Compound, Space group, Case, Theory, Remark, Result
MoF6* + BH2* → MoF5* + BH2F* on Mo(111), -, -, optB88-vdW//rev-vdW-DF2, this method puts whole depositions too far uphill, ΔE of reaction with adsorbates at infinite separation -1.59 eV
bixbyite In2O3, "Ia-3, #206", "Mo replacing In (MoIn), charge +1, spin 1, on the In site with 6 O at a mean 2.19 Å, about C2 symmetry, nucleus: Mo with 6 O at 2.01 to 2.16 Å, part of the defect and with the most spin", hybrid DFT (HSE06), -, spin-up minus spin-down electron count in the atom's Voronoi cell 1.623 electrons; local s-channel spin population (PAW-sphere projection) 0.007 electrons; integrated d spin density inside the atomic PAW sphere 1.479 electrons; atomic f spin population ρ_f (PAW sphere) 0.001 electrons
adsorbate-free Co(0001), -, "C atom (in C2H6Al; bonded to 3 H and Al; one of 2 alike) of the adsorbed product of the step AlMe3 → AlMe2* + Me*, at a coverage of 1.19/nm²", RPBE ΔSCF on r2SCAN+rVV10 geometries, "its lab check passed, but had no case like this; the product may have lower forms", "C 1s binding energy (referenced to the Fermi level, calibrated to one measured line) 283.10 eV"
a-In–Ga–Zn–O with cation ratio In:Ga:Zn = 1:3:6, -, "Zn atom (bonded to 4 O; 3.02 Å from the defect) at an O vacancy holding two H (charge 0; as two H on metals; the missing O was bonded to 2 Ga and 1 Zn; nearest metals Ga at 1.8 Å, Ga at 1.9 Å, Zn at 2.5 Å, Ga at 2.6 Å and Zn at 3.2 Å)", LAK on r2SCAN geometries, such values missed their lab check; a learned potential made the glass, ⁶⁷Zn NQCC (C_Q) -26.8 MHz
"O-vacancy defect with 2 added H near the interface of amorphous HfO2 on amorphous SiO2, model 2", -, 1.0 Å into the a-HfO2 from interface 1, DFT (r2SCAN), one site in one model; the passivant doesn't stay bonded at the defect; this method missed its lab check, "O–H bond length in charge state +4 1.004 angstrom; harmonic ν(O-H) at charge state +4 2960 cm^-1; anharmonically corrected O-H stretching frequency, q = +4 2490 cm^-1; harmonic O-D stretching-mode wavenumber in the +4 charge state 2155 cm^-1; anharmonically corrected O-D stretch wavenumber for charge state +4 1918 cm^-1"
amorphous Al2O3 surface at a coverage of 7.2 OH per nm², -, "C atom (bonded to 2 H and 2 C; C-C 1.52 to 1.53 Å) of intact adsorbed BuPO3H2, at a coverage of 0.45/nm²", r2SCAN+rVV10, "one small patch, and a learned potential made the glass; the surface is metastable, as it has a lower form", carbon–hydrogen bond length 1.09 angstrom; perpendicular height above the outermost heavy atom of the adsorbate-free substrate 0.9 angstrom
Ti(NH2)(HI)I2* → Ti(NH2)I2* + HI* on N/Ti-terminated TiN(100), -, -, harmonic transition-state theory on r2SCAN+rVV10//rev-vdW-DF2, the same calculation in rev-vdW-DF2 missed its lab check on barriers; a bond is so stretched that an adsorbate may be little more than its pieces; no saddle was found on the path, base-10 logarithm of the forward reaction rate constant in s⁻¹ at 200 °C 11.3; base-10 logarithm of the forward reaction rate constant in s⁻¹ at 300 °C 11.8; base-10 logarithm of the forward reaction rate constant in s⁻¹ at 400 °C 12.1
Ge(111) with a monolayer of H (one on each outermost Ge atom), -, "etch step (*Ge)SiCl3 + HF(g) → *GeH + SiCl3F(g) (HF breaking the last Si-Ge back bond), lateral cell size: 1.25 nm²", r2SCAN+rVV10, "its k-points omit Γ, so the gap may be too wide", "highest occupied level of the slab relative to the vacuum level before reaction -4.97 eV; LUMO level of the slab before the etch step (E_vac = 0) -3.48 eV; highest occupied orbital energy ε_HOMO of the slab relative to E_vac (post-step, any volatile product removed) -4.69 eV"
OH⁻-induced splitting of the Ti–N bond in the oxidized titanium nitride surface model TiF3-NH2 under aqueous conditions, -, "3 additional explicit water molecules, 1 M etchant, hydrolysis", LC-ωPBE-D3(BJ)/SMD//B3LYP-D4, "this method missed its lab check; the metal has fewer neighbors than in many solids, so may react far more easily than its film; the metal may hold too few waters; ωB97M-V's barriers on metals are below measured ones", ΔG‡ at 25 °C (maximum rise in G from the reactants or any prior minimum) 32.0 kJ mol⁻¹; log10 of the reaction rate per bond in 1/s from the Eyring equation at 25 °C with 1 M etchant 7.2
gas-phase abstraction pathway from Ga(C2H5)3 + CF3 to Ga(CH3CH)(C2H5)2 + CHF3, -, -, transition-state theory with Eckart tunneling on ωB97M-V//ωB97X-D3(BJ), -, high-pressure-limit log₁₀(reaction efficiency per collision) at 100 °C -6.6; high-pressure-limit log₁₀(reaction efficiency per collision) at 200 °C -6.3; high-pressure-limit log₁₀(reaction efficiency per collision) at 300 °C -6.0; high-pressure-limit log₁₀(reaction efficiency per collision) at 400 °C -5.8
TiSi2, "Cmcm, #63", "one S atom captured by the Si monovacancy, lowest-energy Si site, S coordinated by 8 Si and 4 Ti", r2SCAN+rVV10 on rescaled r2SCAN geometries, not checked against measurements; includes the vacancy's move to another kind of site, "binding energy E_b between the vacancy and the S interstitial (zero-point vibrations omitted, positive if binding is favourable) 4.83 eV; energy released when the vacancy captures an interstitial S atom (positive if exothermic, with r²SCAN zero-point correction) 4.86 eV"
amorphous ternary oxide containing gallium and zinc in a mole ratio of 2 to 1, -, "O atom (of a hydroxyl; neighbours Ga at 1.89 Å (which has 4 O), Zn at 2.09 Å (4 O), Zn at 2.45 Å (5 O); H at 0.990 Å; 0.99 Å from the defect) at interstitial H (charge -1; as a hydroxyl; nearest metals Ga at 2.2 Å, Ga at 2.2 Å, Zn at 2.4 Å, Ga at 2.9 Å and Ga at 3.1 Å)", DFT (r2SCAN), "such values missed their lab check; a learned potential made the glass; metals trap two of the electrons; the sign means little, as η is near 1", ¹⁷O NMR quadrupolar coupling parameter C_Q 4.09 MHz; EFG asymmetry parameter η 0.96
"single hydrogen atom on the clean, distorted (100) face of cubic TaN", -, -, transition-state theory on rev-vdW-DF2, "the same calculation in r2SCAN+rVV10 missed its lab check on barriers; a soft, vacancy-free slab, unlike the real crystal", single-path hopping rate in the second most favourable direction at 25 °C 18 s⁻¹; single-path hopping rate in the second most favourable direction at 100 °C 4200 s⁻¹; single-path hopping rate in the second most favourable direction at 250 °C 2.2e+06 s⁻¹; single-path hopping rate in the second most favourable direction at 400 °C 7.3e+07 s⁻¹
"Al(CH3) adsorbed on the η2-phase CuAl (001) surface, Al/Cu-terminated, in the b < c < a cell setting", -, periodic surface cell of 1.23 square nanometres, r2SCAN+rVV10//rev-vdW-DF2, not checked against measurements, "ΔE_f per adsorbate at 0.8 nm^-2 vs. Al(s), CH4(g), H2(g), mean 0.53 eV; ΔE_f per adsorbate at 5.7 nm^-2 vs. Al(s), CH4(g), H2(g), mean 0.00 eV; ΔE_f per adsorbate at 8.1 nm^-2 vs. Al(s), CH4(g), H2(g), mean 0.01 eV; ΔE_f per adsorbate at 8.9 nm^-2 vs. Al(s), CH4(g), H2(g), mean 0.19 eV; ΔE_f per adsorbate at 9.7 nm^-2 vs. Al(s), CH4(g), H2(g), mean 0.33 eV; ΔE_f per adsorbate at 10.6 nm^-2 vs. Al(s), CH4(g), H2(g), mean 0.46 eV"
amorphous InGaZnO4, -, "O atom (bonded to 1 In and 3 Zn; 2.96 Å from the defect) at an O vacancy holding one H (charge -1; as H on metal; the missing O was bonded to 3 In; nearest metals In at 1.7 Å, In at 1.8 Å, In at 2.2 Å, Zn at 3.1 Å and In at 3.2 Å)", HSE06 on r2SCAN geometries, "such values missed their lab check; a learned potential made the glass; it may ionize in a larger cell; metals trap two of the electrons, and in HSE06 such forms are almost never as stable as charge +1", ¹⁷O NMR quadrupolar coupling parameter C_Q 1.82 MHz
amorphous ternary oxide containing gallium and zinc in a mole ratio of 1 to 2, -, "O atom (neighbours Ga at 1.86 Å (which has 4 O), Zn at 1.93 Å (4 O), Zn at 2.10 Å (4 O), Ga at 2.14 Å (3 O); 2.77 Å from the defect) at an O vacancy holding one H (charge -1; as H on metal; the missing O was bonded to 3 Ga; nearest metals Ga at 1.5 Å, Ga at 1.9 Å, Ga at 2.0 Å, Zn at 2.5 Å and Zn at 3.4 Å)", LAK on r2SCAN geometries, "such values missed their lab check; a learned potential made the glass; it may ionize in a larger cell; metals trap two of the electrons, and in HSE06 such forms are almost never as stable as charge +1", ¹⁷O NMR quadrupolar coupling parameter C_Q -2.31 MHz; EFG asymmetry parameter η 0.53
beta-Si3N4, "P63/m, #176", "Hf–C complex (HfSi–CSi), spin magnetic moments of 1 and 0 μB in charge states +1 and 0, respectively, metastable in charge state 0", DD-r2SCAN, "such barriers missed their lab check, and real ones can be far lower", "classical hole capture barrier at charge 0 from the configuration coordinate diagram 0.14 eV; activation barrier for capture of a hole at charge 0, Marcus model 0.10 eV"
HfZrO4, Pc, "Ga on Hf's site next to Ta on Hf's site, polar orthorhombic phase, Hf and Zr in alternate (001) planes, charge -1, spin 1/2, about C1 symmetry, nucleus: Zr with 7 O at 2.03 to 2.29 Å, 3.44 Å from the atom with the most spin", PBEsol on HSE06 geometries, hardly checked against measurements for such a metal; the isotropic part is numerically unsure by about 3 MHz; the isotropic part lacks core polarization, ⁹¹Zr isotropic hyperfine coupling constant -6.01 MHz
Si(110) with a monolayer of H (one on each outermost Si atom), -, "etch step (*Si)(*SiH)Si(OH)2 + HF(g) → (*Si)SiF(OH)2 + *SiH2 (HF breaking the Si-Si chain bond; once the site has reacted with 1 H2O), lateral cell size: 1.25 nm²", r2SCAN+rVV10, -, d(Si–F) of the new bond in the product 1.64 angstrom; d(Si–H) of the new bond in the product 1.49 angstrom
"W(110), with half a layer of O in threefold hollows (2×1)", -, "N atom (in C2H6N; bonded to 2 C, and to 2 W of the surface) of the adsorbed product of the step Hf(NMe2)4 → Hf(NMe2)3* + NMe2*, coverage 0.88 per nm²", r2SCAN ΔSCF on r2SCAN+rVV10 geometries, not checked against measurements; the product may have lower forms, "work-function-corrected N 1s BE shift (adsorbate-free surface Φ added) relative to N bonded to 2 C and Hf in gas-phase TDMAHf 0.59 eV; N 1s BE shift (initial-state only, adsorbate-free surface WF added, vs. N bound to 2 C and Hf in Hf(NMe2)4 gas) 2.93 eV; final-state (screening) part of the N 1s shift (relative to N bonded to 2 C and Hf in gaseous Hf(NMe2)4, after adding the adsorbate-free surface's work function) -2.34 eV"
ZnO, -, "vacancy–Ag complex (VZn–AgZn), M_tot = 1 μ_B at q = -2, M_tot = 0 μ_B at q = -3", DFT (r2SCAN), the pair isn't bound at some charges; one charge would lose its carrier to a band, ΔQ in the one-dimensional configuration coordinate diagram (-2/-3) 5.09 amu^½ Å; peak atomic displacement for the -2/-3 charge-state pair 0.52 angstrom
4H-SiC with SiO2 films on its polar faces, -, Si atom (bonded to 3 C at 1.84 to 1.85 Å; 2.2 Å from the defect's centre; 1.2 Å into the 4H-SiC from the interface at the Si face (0001) of 4H-SiC) at an O vacancy with added F (charge 0; spin moment 1 μB; 1.0 Å into the amorphous SiO2 from the interface at the Si face (0001) of 4H-SiC) in a stack, r2SCAN ΔSCF on HSE06 geometries, atoms' shifts narrowly missed their lab check; one small model of the interface; the mean of any spin-split line; the frozen core made Si's shifts 12% too large in test molecules, Si 2p binding energy shift with respect to the average in the interior of defect-free 4H-SiC -0.09 eV
ZrC, Fm-3m, "Au migration by the vacancy mechanism, on C's site, paired with a vacancy of C, rich limits set by the pure elements or spontaneous vacancies, ignoring other compounds", RPBE on r2SCAN geometries, the same calculation in r2SCAN missed its lab check; diffusion in real samples may be far faster, "activation energy of diffusion with equilibrium vacancies, Zr-rich 3.11 eV; activation energy of diffusion with equilibrium vacancies, C-rich 3.99 eV"
Lu substituting for W in free-standing monolayer 2H-WSe2, -, -, r2SCAN+rVV10, such values missed their lab check, double acceptor level (−/2−) above E_v 1.63 eV; double acceptor level (−/2−) below E_c 0.07 eV; (-1/-2) transition level referenced to vacuum -3.71 eV
Mo2C, "Pbcn, #60", "Na impurity, Δμ_i ≤ 0 and vacancy E_f ≥ 0 as the only bounds on the rich limits, no limits from other compounds", RPBE on r2SCAN geometries, the same calculation in r2SCAN missed its lab check, "equilibrium activation energy Q for diffusion via Mo vacancies in the Mo-rich limit, measured from its lowest-energy site 5.07 eV; Q (V_Mo mechanism, equilibrium, C-rich, from the most stable site) 4.79 eV"
4H-SiC, P63mc, "interstitial Ru, net spin 0 μB at charge +2 and 1 μB at charge +1", DFT (r2SCAN), this method missed its lab check, double donor level (2+/+) above E_v 1.68 eV; double donor level (2+/+) below E_c 0.92 eV
gas-phase oxidative-addition reaction [Ir(acac)(CO)] + PH3 → [IrH(acac)(PH2)(CO)], -, acac: acetylacetonate, ωB97M-V//ωB97X-D3(BJ), this method missed its lab check on transition metals' reaction enthalpies, enthalpy of reaction at 298 K -200.3 kJ mol⁻¹; free enthalpy of reaction Δ_rG at 100 °C and 1 bar -144.8 kJ mol⁻¹; free enthalpy of reaction Δ_rG at 200 °C and 1 bar -129.7 kJ mol⁻¹; free enthalpy of reaction Δ_rG at 300 °C and 1 bar -114.7 kJ mol⁻¹; free enthalpy of reaction Δ_rG at 400 °C and 1 bar -99.8 kJ mol⁻¹
amorphous Si3N4 with one added Pt atom, -, "q = 0, mean over supercells", PBEsol on r2SCAN geometries, "not checked against measurements; a learned potential made the glass; the guest binds to a flaw of the glass in some cells; a lower path may be missing; the glass settles at the lowest site, which raises the barrier", barrier for 10 Å migration out of its deepest site 3.57 eV
hydroxylated h-La2O3(0001) with 10.0 OH/nm², -, "reaction O-AlMe2* + H2O → O-AlMe(OH)* + CH4 (co-reactant's ligand exchange; following O-H* + AlMe3 → O-AlMe2* + CH4; the grafted Al is bonded to one O and one OH of the surface), 1.20 nm² simulation cell", transition-state theory on rev-vdW-DF2//r2SCAN+rVV10, r2SCAN+rVV10 missed its lab check on barriers; a higher saddle may lie on the way; the barrier may be largely the molecule's release from another site, "lg(k/s⁻¹), adsorbed state → TS, at 400 °C 5.0"
Ag substituting for Rh at the Σ3 (112)[1-10] symmetric tilt grain boundary in CsCl-type RhAl, -, "most stable site, one solute atom per 0.87 nm²", DFT (r2SCAN), -, shortest Ag-Al distance from the solute 2.61 angstrom; shortest Ag-Rh distance from the solute 2.72 angstrom; Q_Bader(Ag solute) -0.97 e; silver solute atomic volume from Voronoi analysis 14.6 Å³
"diamond(100)-(2×1), with one H on each dimer atom, after replacing 4.0 H per nm² by F", -, in-plane supercell area: 1.01 nm2, HSE06//r2SCAN+rVV10, r2SCAN+rVV10 missed its lab check on level shifts, "vacuum potential energy step change from the unmodified surface, relative to the deep-slab potential 1.28 eV"
the reaction N2* → 2 N* on Ir(211) precovered with 9.1 NH per nm², -, 1.09 nm² cell, optB88-vdW//rev-vdW-DF2, "the same calculation in rev-vdW-DF2 missed its lab check on clean surfaces' barriers; the layer rearranges into a higher form than its reference, and a lower one may exist; the barrier may be too high, as the path starts above the reactants' lowest state", transition-state energy relative to the adsorbed reactant 2.68 eV